First-principles data

Crystal  Space group  System  Method  N(E) within ~0.2 eV of E$_F$ [states/eV per atom]
trigonal Sc$_2$HfN$_3$  P-3m1  -  v2-sregTM  0.179
rhombohedral La$_2$Co$_2$Ga  R-3m  constrained to the La$_2$Co$_2$Si lattice  r²SCAN  1.005